DFT results

* K2Mg(SeO3)2 (R-3m): HSE06 calculated bandgap 6.1 eV
* defect chalcopyrite Al2HgTe4: G0W0 with spin-orbit coupling calculated bandgap 2.0 eV
* TlKO2 (R-3m, No. 166): G0W0 with spin-orbit coupling calculated bandgap 2.2 eV
* Hf5Se2S13 (P21/m, No. 11): HSE06+D3 calculated bandgap 1.8 eV
* lithium tetrahydridoberyllate (Li2BeH4) (Pmn21, No. 31): r2SCAN calculated bandgap 5.3 eV
* Hf3Te2 (I4/mmm): r²SCAN+D4 calculated bandgap 0.0 eV
* Be4NaP3 (R-3m, No. 166): DD-r²SCANH calculated bandgap 1.6 eV
* Sm2KSb3Se8 (Pnma, No. 62): r²SCAN+rVV10 (remark: 4f levels left out) calculated bandgap 0.7 eV
* La4O5Te (P-3m1, No. 164): HSE06 calculated bandgap 2.0 eV
* InKCl2F2 (Cmcm, No. 63): HSE06 calculated bandgap 4.9 eV
* NbRbS3 (Cmc21, No. 36): DD-r²SCANH with spin-orbit coupling calculated bandgap 1.7 eV
* Ag3Cs2I7 (Pm, No. 6): HSE06 calculated bandgap 2.1 eV
* Hg2CaO2 (R-3m, No. 166): r²SCAN+rVV10 calculated bandgap 1.5 eV
* GaZn2LiO4 (I-42m, No. 121): HSE06 calculated bandgap 3.6 eV
* BeLiRbF4 (P63, No. 173): HSE06 calculated bandgap 9.3 eV
* Sn2Tl2Te3 (C2/m, No. 12): HSE06 calculated bandgap 0.5 eV